Ce4PuS10 (I4/m) / r2SCAN meta-GGA / nearest neighbours (Pu–S) 2.81 Å / nearest neighbours (Ce–S) 2.83 Å
ordered Zr0.5Ti0.5Rh3 (P63/mmc) / r2SCAN meta-GGA / nearest neighbours (Rh–Rh) 2.73 Å / nearest neighbours (Zr–Rh) 2.73 Å / nearest neighbours (Ti–Rh) 2.74 Å
Y2Ir5InB2 (P4/mbm) / r2SCAN meta-GGA / nearest neighbours (Ir–B) 2.23 Å / nearest neighbours (Y–B) 2.78 Å / nearest neighbours (Ir–In) 2.80 Å
SrMg2Pt3 (P6/mmm) / r2SCAN meta-GGA / nearest neighbours (Mg–Pt) 2.64 Å / nearest neighbours (Sr–Mg) 3.30 Å